First-principles data

amorphous HfO2 with 6.7 OH per nm², reaction O-H* + Hf(NMe2)4 → O-Hf(NMe2)3* + HNMe2 (Hf(NMe2)4 = tetrakis(dimethylamido)hafnium) at a full inhibitor layer of pyrrole (bound by pyrrole + OH* → C4H4N* + H2O; 3.3 per nm²), 1.19 nm² cell; rev-vdW-DF2//r2SCAN+rVV10 (remark: not checked against measurements; an unconfirmed saddle; one patch of a glass that a learned potential made); ΔE_TS (vs. separated reactants) 0.13 eV; transition-state energy relative to the adsorbed state 0.97 eV; transition-state energy difference between the inhibited and uninhibited surfaces (inhibited − uninhibited, each at its best site) 1.80 eV
organosilicate glass (SiCOH) with one methyl group to each Si (modelled as Si22C22O33H66), reaction Si-CH3 + H2 → Si-H + CH4 of one molecule with one Si-CH3 bond, at one 1.85 Å bond picked as typical, with the attacked Si bonded to 3 O and 1 C, and the leaving C to 3 H and 1 Si at angles of 110°, 111° and 112° to the bond; r2SCAN on r2SCAN+rVV10 geometries (remark: barely checked against measurements; the glass is a bond-switching model; other bonds change too; probably about 0.2 eV too low, to judge by coupled cluster on molecules); energy of the activated complex relative to the free gas and the bare glass 3.12 eV; E_a (from the molecule's lowest state next to the bond) 3.02 eV